Simulation summary

When dolomite-type barium titanium borate is calculated with harmonic phonons in HSE06 (as a correction to r2SCAN's), the mean phonon frequency by HSE06 is 512 cm⁻¹, the zero-point energy by HSE06 is 95.3 meV per atom, the lowest phonon among the waves that double the cell (negative if imaginary) by HSE06 is 49 cm⁻¹ and the highest phonon by HSE06 is 1427 cm⁻¹.
When Ra2Si (space group Pnma, #62) is calculated with HSE06, the calculated least direct gap is 0.22 eV, the density is 6.28 g/cm³ and the energy above competing phases is -9 meV/atom.
When O7Sn2Zn3 (space group Cmc2_1, #36) is calculated with r2SCAN, the formation energy is -1.70 eV/atom.
When rock-salt ScS (space group Fm-3m) is calculated with r2SCAN, for the best-conducting or the mean polarisation, the energy of the lowest plasmon for the best-conducting or the mean polarisation is 2.85 eV.